Calculated properties

- rhombohedral BiAsSeTe2 [R-3m]: r²SCAN+rVV10 (remark: without LO-TO splitting) top zone-centre optical mode 201 cm^-1
- cubic CuRuScMg [F-43m]: DFT-HSE06 cell volume per atom 15.8 Å^3/atom
- cubic InY3N [Pm-3m]: PET-OMAD-S (machine-learned potential) ν_VRH 0.204, polycrystalline longitudinal sound velocity 5.333 km/s, transverse elastic wave velocity in the polycrystal 3.252 km/s, Debye characteristic temperature from elastic data 384.2 K
- SrCaMgTe3 [C2/c]: CAM-B3LYP calculated E_gap 4.99 eV
- orthorhombic TaInY2O7 [Ama2]: DFT-PBEsol GH 56.71 GPa, Hill Young's modulus EH 150.8 GPa, ν_VRH 0.329, polycrystalline longitudinal sound velocity 5.675 km/s, transverse elastic wave velocity in the polycrystal 2.863 km/s
- orthorhombic LaCaSi2 [Amm2]: SCAN calculated E_gap 0.00 eV
- rhombohedral Cu2PdSr [R-3m]: LDA+SOC average electron speed at the Fermi level 6.408 10⁵ m/s
- tetragonal Pd2CaP4 [I4/mmm], in the unit cell of BaPd2P4: DFT-r2SCAN DOS within ~0.2 eV of EF 0.252 states/eV per atom
- monoclinic SrN3Cl [P2_1/m]: SevenNet-0 (machine-learned potential) cell volume per atom 18.0 Å^3/atom
- antiperovskite PtMn3N, in the unit cell of Mn3CuN: r²SCAN+rVV10 calculated E_gap 0.00 eV
- monoclinic ordered AlPSe0.5S2.5 [Cm]: HSE06+D3(BJ) energy of mixing ΔE_mix (reference states: AlPSe3 and AlPS3, both in space group C2/m) 17.68 meV atom⁻¹
- LaIr2Al3 [P6/mmm]: LDA (VWN) DOS within ~0.2 eV of EF 0.607 states/eV per atom
- rhombohedral Au3TeSe3Br [R3m]: PET-OMat-S (machine-learned potential) bulk elastic modulus 16 GPa
- orthorhombic AgPt2Pd2Ca [Imm2]: MS-B86bl DOS within ~0.2 eV of EF 0.575 states/eV per atom
- monoclinic ordered GeS0.5Te0.5Se [Cm]: r²SCAN+rVV10 formation energy -0.22 eV per atom
- monoclinic Ta3Ge5As [C2]: r²SCAN+SOC cell volume per atom 16.1 Å^3/atom
- tetragonal WZn3N4 [I-42m]: DFT-HSE06 cell volume per atom 12.3 Å^3/atom
- NaGaGeO4 [I-4]: MACE-MPA-0 (machine-learned potential) formation energy -1.97 eV per atom
- tetragonal BeSiBi2 [I-42d]: DFT-r2SCAN directional harmonic mean hole mass ⟨1/mh*⟩⁻¹ 0.065 m0, maximum zone-centre phonon frequency ω_max of the modelled cell 460.9 cm^-1
- rhombohedral Al4In3P4As3 [R3m], P = 2 GPa: DD-r²SCANH calculated E_gap 1.72 eV
- monoclinic VSeBr [P2_1/m]: HSE06+D3(BJ) net magnetization 0.67 μ_B/atom
- monoclinic SnAuAg3 [Cm]: r²SCAN-L DOS within ~0.4 eV of EF 0.277 states/eV per atom
- tetragonal Pd2YZn [P4/mmm]: TM calculated E_gap 0.00 eV
- CdInAlSe3Te [P1], +1.2% uniaxial strain along [100]: DFT-r2SCAN length of lattice vector a 5.957 Å, lattice parameter b 5.941 Å, lattice constant c 7.087 Å, density 4.997 g cm⁻³, ⟨dNN⟩ 2.508 Å, minimum distance from Al to its nearest neighbors 2.406 Å
- trigonal CdCa2Te3 [P-3m1]: DFT-r2SCAN εs 19.1
- Al2CTe [P-4m2]: DFT-PBEsol DOS within ~0.2 eV of EF 0.197 states/eV per atom, average electron speed at the Fermi level 4.285 10⁵ m/s, GH 41.36 GPa, Hill Young's modulus EH 108.0 GPa, C11 154.8 GPa, C12 60.24 GPa
- orthorhombic Rh3Ni3Sc2B4 [Cmmm]: optB88-vdW cell volume per atom 11.7 Å^3/atom
- Rh2CuInB [P4/mmm]: DFT-r2SCAN density 9.723 g cm⁻³, ⟨dNN⟩ 2.196 Å, length of lattice vector a 4.102 Å, lattice constant c 4.008 Å, mean bond length between the Cu site and its 2 nearest neighbours 2.004 Å
- MgIn2SnS4 [I-42m]: DFT-PBEsol cell volume per atom 23.7 Å^3/atom
- cubic InNiPdZn [F-43m]: DFT-HSE06 formation energy -0.42 eV per atom
- orthorhombic MgSiPAs [I2_12_12_1]: DFT-PBEsol lowest zone-centre optic mode frequency (negative when imaginary) 90.26 cm^-1
- orthorhombic ordered Cd0.5Mg0.5S0.25Te0.75 [Pmm2]: PET-OMAD-S (machine-learned potential) GH 12.83 GPa, Hill Young's modulus EH 34.86 GPa, ν_VRH 0.359, polycrystalline longitudinal sound velocity 3.553 km/s, transverse elastic wave velocity in the polycrystal 1.666 km/s, Debye characteristic temperature from elastic data 177.9 K